low-cristobalite SiO2(101) carrying 4.9 single (Q³) SiOH groups per 100 Å², reaction Zr-O-H* + Sn(NMe2)4 → Zr-O-Sn(NMe2)3* + HNMe2 (next cycle's ligand exchange; following O-H* + ZrCl4 → O-ZrCl3* + HCl and then O-ZrCl3* + H2O → O-ZrCl2(OH)* + HCl and then O-ZrCl2(OH)* + H2O → O-ZrCl(OH)2* + HCl and then O-ZrCl(OH)2* + H2O → O-Zr(OH)3* + HCl; the grafted Zr is bonded to one O and one OH of the surface), 1.63 nm² supercell / rev-vdW-DF2//r2SCAN+rVV10 (remark: not checked against measurements) / adsorption energy before reaction (negative if bound) -1.50 eV / reaction energy (from the separated reactants to the separated products) -1.04 eV / reaction energy (from the separated reactants to the separated products, at the best site found) -1.27 eV / reaction energy (from the separated reactants to the adsorbed products, before desorption) -2.10 eV / desorption energy of the gaseous product 1.06 eV